Simulation summary

Within r²SCAN+rVV10, the band of the antisymmetric deformation of CH3 bonded to C (the higher in wavenumber of 2 such; 3 modes per cell) at the reacting site after the step ZnEt2 → ZnEt* + Et* on bare Rh(111) (1.0 nm² cell) (remark: such values missed their lab check in r2SCAN+rVV10; the product may have lower forms) is found to have a harmonic vibrational frequency (intensity-weighted average) of 1471 cm^-1 and a harmonic wavenumber after deuteration (H → D) of 1060 cm^-1.
Ti-site co-substituted BaTiO3 perovskite (1 In + 1 Nb, 8-f.u. cell) (lowest arrangement found, stress-free, space group Cm) was studied in GGA-PBEsol (remark: not checked against measurements), where its lowest non-acoustic phonon frequency at the gamma point (40-atom cell, LO-TO splitting omitted) equals 90 cm^-1 and its maximum zone-center optical frequency ω_max for the 40-atom cell excluding LO-TO splitting equals 802 cm^-1.
Within harmonic transition-state theory on r²SCAN+rVV10//rev-vdW-DF2, I2* → 2 I* on the Al-terminated (10-11) surface of Ni2Al3 (remark: the same calculation in rev-vdW-DF2 missed its lab check on barriers; no saddle, as the path falls straight to the products; a reactant or product has no intact minimum) is found to have a log10 kb (s⁻¹ per site, unit coverages) at 300 °C of -14.0.
Within HSE06 hybrid DFT, a Ni dopant on a Ga site in alpha-gallium oxide (charge -1, 2 unpaired electrons) is found to have a Ni self-force constant along the softest principal axis of 12.9 eV/Å², an on-site force constant of Ni along the intermediate principal axis of 15.4 eV/Å² and a largest eigenvalue of the on-site force-constant matrix of Ni of 15.4 eV/Å².
adsorbed SiH4 reacting with adsorbed I to give adsorbed SiH3 plus adsorbed HI on the Si-terminated (110) surface of Mo3Si precovered with 5.9 I per nm² (1.35 nm² cell) was studied in harmonic transition-state theory on optB88-vdW//rev-vdW-DF2 (remark: the same calculation in rev-vdW-DF2 missed its lab check on clean surfaces' barriers), where its log₁₀(k1/s⁻¹), forward step, per site with θ = 1 for each adsorbed reactant, T = 200 °C equals -1.7, its log₁₀(k1/s⁻¹), forward step, per site with θ = 1 for each adsorbed reactant, T = 300 °C equals 0.3 and its log₁₀(k1/s⁻¹), forward step, per site with θ = 1 for each adsorbed reactant, T = 400 °C equals 1.8.
Within G₀W₀@r²SCAN + r²SCAN relaxation energies, a Ce dopant on a Ga site in cubic GaAl3P4 in P-43m (an ordered alloy) (remark: less sure for a partly filled d or f shell; a doubtful quasiparticle; not converged with the cell's size; not checked against measurements) is found to have a trap level Et − Ev (0/+) of 0.69 eV.
An H atom (neighbours In at 1.78 Å (which has 4 O); nearest O at 2.49 and 2.50 Å) at interstitial H (charge -1; as H on metal; nearest metals In at 1.8 Å, Zn at 2.5 Å, Ga at 2.9 Å, In at 3.1 Å and Ga at 3.1 Å) in a-InGaZnO4 cooled at a rate of 3 × 10¹² K/s was studied in LAK on r²SCAN geometries (remark: such values missed their lab check, which had only other elements; a learned potential made the glass; usually not the lowest form at this charge; includes a lasting rearrangement of the glass), where its ²H NMR quadrupolar coupling parameter C_Q equals 0.055 MHz and its electric field gradient asymmetry parameter equals 0.08.
Within r²SCAN + T-matrix, Y on Ga's site in wurtzite GaN in P63mc (neutral) (remark: not checked against measurements) is found to have a frequency of the lowest phonon-scattering resonance, sharp or broad, determined from scattering phase shifts of 3.2 THz.
A Cr dopant on an Al site in α-alumina (charge -2, spin 5/2, about C3 symmetry, nucleus: O with 4 Al at 1.86 to 1.98 Å, 2.99 Å from the atom with the most spin, mean of 3 alike) was studied in PBEsol on HSE06 geometries, where its isotropic ¹⁷O HFCC equals -6.06 MHz, its ¹⁷O dipolar hyperfine coupling T (A∥ = a_iso + 2T) equals -0.74 MHz, its e²qQ/h for ¹⁷O equals 2.11 MHz and its atomic spin population (Voronoi partitioning) equals 0.035 electrons.
Within GGA-PBEsol, the band of the umbrella of CH3 bonded to C (mixed with the bend of CH bonded to two C and O; 5 modes per cell) at the reacting site after the step O-SiMe3* + [AlMe2(OiPr)]2 → O-Al2Me3(OiPr)2* + SiMe4 (earlier: SiMe3(NMe2) binds at O-H and loses NMe2 as HNMe2) on α-cristobalite SiO2(101) slab bearing 4.9 single silanols (≡Si-OH) per square nanometer of surface (1.6 nm² cell) (remark: not checked against measurements; the product may have lower forms) is found to have an IR intensity per cell with the field normal to the surface of 21 km/mol.
A surface Cl atom (bonded to In of the adsorbate; 1.5 Å above the adsorbate-free surface's top heavy atom) beside reacted InMe3 (split into CH3ClIn (with Cl from the slab, on Si) and C2H6 (with no bond to the surface)) on (100)-oriented Si0.5Ge0.5 in the 2×1 dimer reconstruction with one chemisorbed Cl at every dimer atom (coverage 0.82 per nm²) was studied in r²SCAN ΔSCF on r²SCAN+rVV10 geometries (remark: its lab check passed, but had no case like this; one random arrangement of the alloy; other products may be lower), where its Cl 2p3/2 BE (vs. E_vac of the adsorbate-free surface, one-point calibration to experiment) equals 203.24 eV.
A Ti dopant on a Hf site adjacent to a H interstitial in HfZrO4 (HZO) in Pc (polar orthorhombic phase, Hf and Zr in alternate (001) planes, charge -2, spin 1/2, about C1 symmetry) was studied in HSE06 hybrid DFT, where its total net spin on hydrogen atoms equals 0.01 electrons, its total net spin on hafnium atoms equals 0.00 electrons, its total net spin on oxygen atoms equals 0.06 electrons, its total net spin on titanium atoms equals 0.92 electrons and its total net spin on zirconium atoms equals 0.01 electrons.
NiCl2(a) → NiCl(a) + Cl(a) on Si-terminated NiSi2(111) predosed to a coverage of 6.1 I atoms/nm² (1.15 nm² cell) was studied in harmonic transition-state theory on RPBE//rev-vdW-DF2 (remark: a bond is so stretched that an adsorbate may be little more than its pieces; further bonds break past the saddle), where its log10(kf/s⁻¹) at 200 °C equals 11.2, its log10(kf/s⁻¹) at 300 °C equals 11.4 and its log10(kf/s⁻¹) at 400 °C equals 11.5.
Ga on Zr's site in monoclinic ZrO2 in P21/c (net spin 1 μB at charge 0 and 0 μB at charge -1) was studied in r2SCAN meta-GGA (remark: the same atoms are lower as another defect; this method missed its lab check), where its trap level Et − Ev (-/0) equals 0.15 eV and its trap depth Ec − Et (-/0) equals 4.00 eV.
Within DFT-LDA, polar orthorhombic ZrO2 (space group 29) with cation-site Ba at 6.25% and compensating O vacancies on 3.12% of the O sublattice (clamped to the polar phase's (111) plane at -2% biaxial strain, in its own lowest orientation, one quasi-random Zr30Ba2O62 cell) (remark: not checked against measurements) is found to have a shortest edge length of the pseudo-cubic unit cell of 4.970 angstrom, an intermediate pseudocubic lattice constant of 5.048 angstrom and a long-axis lattice parameter of the pseudocubic cell of 5.218 angstrom.
N_O near the a-Al2O3/a-In3GaZn2O8 interface (0.1 Å into the amorphous In3GaZn2O8 from interface 1, at a site bonded to 1 Al + 1 Ga + 1 In, Fermi level at the VBM of amorphous In3GaZn2O8, against N2 molecules and O2 molecules) was studied in HSE06 hybrid DFT (remark: one site in one model; includes a wider rearrangement of the stack; not converged with the cell's size; its depth differs with its charge; not checked against measurements), where its defect formation energy in charge state +5 equals -5.01 eV.
Within optB88-vdW//rev-vdW-DF2, Mo((CH3)3CNH)((CH3)3CN)N adsorbed on Mo/N-terminated β-Mo2N(001) (remark: the same calculation in rev-vdW-DF2 missed its lab check) is found to have a reaction energy to form it from solid molybdenum and gaseous CH4, NH3 and H2 of 2.54 eV.
Within HSE06 ΔSCF on r²SCAN+rVV10 geometries, an O atom (in C3H7O; bonded to C, and to Hf of the surface; accepting an H bond from O) of reacted iPrOH (split into C3H7O (on Hf) and H (on O)) on clean m-HfO2(001) (coverage 0.95 per nm²) (remark: its lab check passed, but had no case like this; the surface is metastable, as it has a lower form; other products may be lower) is found to have an O 1s BE (vs. E_vac of the adsorbate-free surface, one-point calibration to experiment) of 536.60 eV and an O 1s relative binding energy (substrate line set to zero) of 0.56 eV.
Within r²SCAN on HSE06 geometries, a vanadium dopant on a Si site adjacent to a F interstitial in 4H-silicon carbide in P6_3mc (4H polytype, charge -1, spin 1/2, on the hexagonal site of Si, about Cs symmetry, nucleus: Si with 4 C at 1.89 to 1.91 Å, 3.11 Å from the atom with the most spin, mean of 2 alike) is found to have an atomic spin population (Voronoi partitioning) of 0.005 electrons.
Within PBEsol on rescaled r²SCAN geometries, an excess boron atom in a-WSi2 (in one cell, at the highest saddle of the easiest endless path, with nearby atoms Si 2.07, Si 2.10, Si 2.11, Si 2.16, W 2.18 Å away, without zero-point energy) (remark: not checked against measurements; a site's energy may be too low, if the glass itself settled; for H in metallic glasses such barriers are mostly above the measured ones; a learned potential made the glass) is found to have a diffusion activation energy of 1.63 eV.
wurtzite-type GaN with zinc substituted on 37.5% and molybdenum on 12.5% of the cation sites (stress-free, one quasi-random Ga24Zn18Mo6N48 cell) was studied in HSE06 hybrid DFT (remark: not checked against measurements; only r2SCAN+rVV10 found the lowest electronic state), where its thickness-mode electromechanical coupling coefficient kt² equals 0.7 %.
A N dopant on an O site in anatase titanium dioxide in I4_1/amd (net spin 1 μB at charge +2 and 0 μB at charge +1, in a metastable form at charge +1) was studied in r²SCAN + one-dimensional multiphonon theory with HSE06 coupling (remark: one charge is never the lowest (negative U); it has rearranged away from the named sites; a lower electronic state was found; one vibration describes it poorly; other routes probably dominate; depends on where the coupling is taken; such values missed their lab check badly, and real capture can be far faster), where its direct multiphonon-emission cross section for conduction-band electron capture at 300 K, q = +2 equals 4.3e-18 cm².
The etch step (*Si)2SiF2 + Cl2(g) → (*Si)SiClF2 + *SiCl (Cl2 breaking the Si-Si back bond; once the site has reacted with 1 F2) on F-Si(100) surface (2×1, 1 F on each dimer atom) (1.18 nm² cell) was studied in r²SCAN+rVV10 (remark: the molecule's second half may instead land elsewhere or escape), where its shorter newly formed Si-Cl bond length in the product equals 2.05 angstrom and its r(Si-Cl), longer new bond, product equals 2.13 angstrom.
Within optB88-vdW//rev-vdW-DF2, the reaction Hf(NH2)F3* → Hf(HF)(NH)F2* on Hf/N-terminated HfN(100) (remark: the same calculation in rev-vdW-DF2 missed its lab check; probably too high; no saddle, and the path may rise further) is found to have a forward barrier on the proposed reaction coordinate, measured from the adsorbed reactant of 3.01 eV.
A Ti atom (in C6H18N3Ti; bonded to 3 N, and to 3 Pd of the surface) of the adsorbed product of the step Ti(NMe2)4 → Ti(NMe2)3* + NMe2* on Pd(111) (clean surface) (coverage 0.95 per nm²) was studied in RPBE ΔSCF on r²SCAN+rVV10 geometries (remark: its lab check passed, but had no case like this; its calibration, in a metal, may not carry over; the product may have lower forms; less sure for a transition metal in a compound), where its BE(Ti 2p3/2) relative to the Fermi edge with single-line experimental calibration equals 454.96 eV.
the clean (110) surface of GaAs following HBr adsorption to a coverage of 8.9 molecules/nm² (1.35 nm² cell) was studied in r²SCAN+rVV10 (remark: a rebuilt layer, which a real surface needn't reach; this method missed its lab check on level shifts), where its vacuum-referenced VBM of the slab's upper half equals -5.44 eV and its conduction band minimum of the slab's upper half relative to vacuum equals -3.90 eV.
Cr on Mg's site in MgO in Fm-3m (net spin 2 μB at charge +2 and 3 μB at charge +1) was studied in r2SCAN meta-GGA (remark: from an extrapolated curve; such values missed their lab check), where its relaxation energy in charge state +2, from the equilibrium geometry of charge state +1 equals 1.05 eV and its Huang–Rhys factor on the q = +2 potential energy surface, starting from the q = +1 structure equals 14.
V_O in a-In-Ga-Zn-O (In:Ga:Zn = 2:1:1) (171-atom sample no. 1) was studied in HISS + transition-state theory with r²SCAN prefactors (remark: a learned potential made the glass; not checked against measurements; corrected for the glass's own relaxation), where its log D0 (base 10, D0 in cm²/s) from the Arrhenius relation D = D0 exp(-Ea/kT), q = +2, 100 to 400 °C equals -0.3.
H-doped Σ5 (310)[001] symmetric tilt grain boundary of bcc W (one solute atom per 0.79 nm²) was studied in RPBE (remark: only its sign in r2SCAN was checked against measurements), where its solute-induced change in the work of separation per solute atom in the Rice-Wang model, lowest-energy site on either fracture surface (negative = embrittling) equals -0.69 eV.
Within ωB97X-D3(BJ), the post-reaction complex of the ligand exchange MoCl4 + Al(C2H5)3 → Mo(C2H5)Cl3 + Al(C2H5)2Cl in the gas phase (triplet) is found to have an order of the additional chlorine-aluminum bond between the two reacting species from Mayer analysis of 0.55, an overall charge on the first reactant's atoms by Hirshfeld (stockholder) partitioning of -0.08 e and a fragment spin population of reactant 1 of 1.96.
An In atom (bonded to 5 O; to 6 O without the defect; 2.17 Å from the defect) at an O vacancy (charge +2; the missing O was bonded to 1 In and 3 Zn; nearest metals Zn at 2.2 Å, In at 2.2 Å, Zn at 2.3 Å, Zn at 2.3 Å and In at 2.8 Å) in amorphous In-Ga-Zn oxide (In:Ga:Zn = 5:1:3) was studied in r2SCAN meta-GGA (remark: such values missed their lab check, which had only other elements; a learned potential made the glass), where its ¹¹⁵In C_Q equals 155 MHz and its electric field gradient asymmetry parameter equals 0.32.
Within r²SCAN+rVV10 on r²SCAN geometries, a single Ta atom inserted into an amorphous SiN:H network with 20 at.% H (charge +3, Fermi level at mid-gap, mean over cells' lowest sites) (remark: not checked against measurements; the glass is a bond-switching model; the glass settled further in some cells) is found to have a solution energy relative to bulk Ta of 4.75 eV and an E_sol (ref. free Ta atom) of -3.55 eV.